DFT results

- LaN2V (space group P3_121): PBEsol density of electronic states g(E) within roughly 0.4 eV on either side of the Fermi level 0.611 states/eV per atom, Hill shear modulus 59.75 GPa, VRH-averaged elastic modulus E 158.0 GPa, elastic modulus C11 213.8 GPa, elastic modulus C12 100.1 GPa, elastic modulus C13 113.7 GPa
- TiW6 (space group R-3m), V_Ti^{0}, 28-atom simulation cell: HSE06 density of electronic states g(E) within roughly 0.4 eV on either side of the Fermi level 0.446 states/eV per atom
- AlMo2 (space group P-3m1), Al_Mo^{0}, 27-atom simulation cell: r²SCAN+SOC density of electronic states g(E) within roughly 0.4 eV on either side of the Fermi level 0.455 states/eV per atom
- D019 Fe3Ge, Al_Fe, 1-in-18 replacement: HSE06 (remark: doubtful: the cells may differ in a second way, such as a distortion that only some of them made, so their differences needn't come from the stated change) density of electronic states g(E) within roughly 0.4 eV on either side of the Fermi level 0.286 states/eV per atom, DOS spin polarization near E_F -25.06 %, net spin magnetization integrated over the cell 49.16 Bohr magnetons, largest single-site spin moment (m_max) 3.083 Bohr magnetons
- Pt3S4Se4Ta (space group P3m1), I_S (site 4 of 4), 1-in-12 replacement: HSE06+D3(BJ) density of electronic states g(E) within roughly 0.4 eV on either side of the Fermi level 0.151 states/eV per atom
- Al6RhZn2 (space group P31m), V_Al^{0} (13-fold site), 27-atom simulation cell: r²SCAN density of electronic states g(E) within roughly 0.4 eV on either side of the Fermi level 0.334 states/eV per atom
- CoIn5La (space group P4/mmm), Mn_Co, 1-in-4 replacement: r²SCAN (remark: doubtful) density of electronic states g(E) within roughly 0.4 eV on either side of the Fermi level 0.466 states/eV per atom, DOS spin polarization near E_F 4.26 %, net spin magnetization integrated over the cell 2.232 Bohr magnetons, largest single-site spin moment (m_max) 3.764 Bohr magnetons
- Be17Hf2 (space group R-3m), Ti_Hf, 1-in-4 replacement: HSE06 density of electronic states g(E) within roughly 0.4 eV on either side of the Fermi level 0.138 states/eV per atom